bare CoSi2(111), ending in a Si-Co-Si trilayer, ordered monolayer of the amine C4H11N (R-NH2 → RNH2*, R = butyl), 3.28 molecules per nm², 2 per cell / BEEF-vdW on rev-vdW-DF2 geometries (remark: this kind of calculation missed its lab check; such changes were mostly too negative; not every molecule is bonded to the surface) / work function change upon coating: -2.14 eV
InGaZnO4 (amorphous, low density, 4.75 g/cm³), O atom (of those within 4 Å) whose 1s level changes most at an O vacancy (charge +2) / r2SCAN ΔSCF (remark: not checked against measurements; a learned potential made the glass; some sites aren't minima in HSE06; some sites include a lasting rearrangement of the glass) / O 1s ΔBE spread (1σ over 36 sites): 0.35 eV
(101) surface of α-cristobalite SiO2 with 4.9 Q³ silanols per nm², reaction O-H* + Ti(C5Me5)(OMe)3 → O-Ti(OMe)3* + C5Me5H (first ligand exchange), in-plane supercell area of 1.63 nm² / RPBE//r2SCAN+rVV10 (remark: not checked against measurements) / energy change on reactant adsorption (adsorbed minus separated): 0.00 eV / final-state energy with the by-product desorbed, referenced to the isolated reactants: -0.78 eV / E(separated products) − E(separated reactants) at the best site found: -0.63 eV / energy of reaction with all products still adsorbed, relative to the isolated reactants: 0.89 eV / desorption energy of the gaseous byproduct: -1.67 eV
hafnium oxide in Pca21, #29, W_Hf center, net magnetization 2 μB (q = -2), 1 μB (q = -3) / DD-r2SCAN + one-dimensional multiphonon theory with HSE06 coupling (remark: one charge is never the lowest (negative U); depends on where the coupling is taken; such values missed their lab check badly, and real capture can be far faster) / direct nonradiative multiphonon electron capture cross section at T = 300 K, initial charge state -2: 1.5e-17 cm²
Os in P63/mmc, C trapped at a vacancy, C next to 5 Os / PBEsol on rescaled r2SCAN geometries (remark: not checked against measurements) / vacancy trapping energy of interstitial carbon neglecting zero-point energy (positive when trapping is favorable): 1.82 eV / zero-point-corrected vacancy binding energy E_bind of interstitial C (ZPE from r2SCAN, positive when binding is favorable): 1.83 eV
β-gallium oxide in C2/m, #12, Al_Ga–Ti_Ga center, defect charge +1, Ga site with CN = 6, host d(Ga–O) = 1.94–2.07 Å / r²SCAN (remark: such values missed their lab check, which had only other elements) / Ga 2p initial-state CLS (binding-energy scale, perfect-crystal reference) of one atom at a distance of 2.7 Å from the defect centre: 0.38 eV / gallium 2p initial-state core-level shift (CLS) in binding energy with respect to the pristine crystal, for the one atom with the lower value among 2 inequivalent types 3.0 Å from the center of the defect: 0.47 eV / initial-state ΔEB(Ga 2p) w.r.t. perfect crystal (one atom at r = 3.0 Å from defect center, higher-valued of 2 site types at this r): 0.54 eV / Ga 2p initial-state CLS (binding-energy scale, perfect-crystal reference) of one atom at a distance of 4.1 Å from the defect centre: 0.29 eV / Ga 2p initial-state CLS (binding-energy scale, perfect-crystal reference) of one atom at a distance of 4.3 Å from the defect centre: 0.51 eV / Ga 2p initial-state CLS (binding-energy scale, perfect-crystal reference) of one atom at a distance of 4.5 Å from the defect centre: 0.27 eV
the aqueous cleavage of the Si-O bond of Si(C6H5)(OH)2-OSiH3 (a cluster model of a low-k film or a silane's monolayer) by water (helped by H3PO4), 3 further explicit waters, etchant at 1 mol/L, associative path / ωB97M-V/SMD//B3LYP-D4 (remark: this method missed its lab check) / activation free energy at 25 °C (largest rise from the reactants or any earlier minimum): 87.7 kJ/mol / log10 k (Eyring, per bond, k in s⁻¹, 25 °C, 1 M etchant): -2.6 / decimal logarithm of the second-order Eyring rate coefficient per bond in dm³ mol⁻¹ s⁻¹ at 25 °C and infinite dilution: -2.6
clean hexagonal La2O3(0001), Cl atom (bonded to 2 La of the surface; accepting an H bond from O) of reacted HCl (split into Cl (on La) and H (on O)), surface concentration Γ = 0.83 nm⁻² / r2SCAN+rVV10 (remark: other products may be lower) / length of the shortest bond from chlorine to surface lanthanum: 2.99 Å / maximum Cl–La bond distance to the substrate: 3.03 Å / length of the hydrogen bond accepted from oxygen, measured between H and the acceptor: 2.43 Å / perpendicular height above the outermost heavy atom of the adsorbate-free substrate: 1.7 Å
aqueous conversion of [TaO(C7H4O3)(OH)2(H2O)]⁻ (octahedral, singlet, ligand bound by 1 carboxyl O and 1 phenolic O) to [Ta(C7H4O3)(OH)4]⁻ (octahedral, singlet, ligand bound by 1 carboxyl O and 1 phenolic O), balanced by liquid water; ligand, in any protonation state: salicylate / ωB97M-V/SMD//B3LYP-D4 with 12 explicit outer waters and a learned potential's vibrations (remark: not checked against measurements; unsure by about 10 kJ/mol) / standard Gibbs energy change (ΔG°, 25 °C): 5.0 kJ/mol
bulk LaCl3 in P63/m, etch reaction LaCl3(s) + H(Me2amd)(g) → LaCl2(Me2amd)(g) + HCl(g) (Me2amd = N,N'-dimethylacetamidinate) / ωB97M-V//r2SCAN+rVV10 (remark: only r2SCAN+rVV10 has a lab check's verdict) / overall energy of reaction per atom etched: 3.91 eV
Si-N bond breaking by H2O, with assistance from NH3, in the water-solvated Si(CH2SiH3)(OH)2-NHSiH3 cluster model of SiCN, 3 added explicit waters, c(etchant) = 1 mol/L, along the associative path / ωB97M-V/SMD//B3LYP-D4 (remark: this method missed its lab check; in ωB97M-V/SMD it lies below a neighboring minimum, so is no barrier from that side) / free energy at 25 °C of the third activated complex (cleavage of the Si-N bond) with the separated reactants taken as zero: 34.4 kJ/mol
m-zirconia, Pb_Zr center, charge +1, spin 1/2, about C1 symmetry, nucleus: Zr with 7 O at 2.08 to 2.23 Å, 2.08 Å from the atom with the most spin / HSE06 (remark: the isotropic part lacks core polarization) / ⁹¹Zr dipolar hyperfine term T (A∥ = a_iso + 2T): -0.67 MHz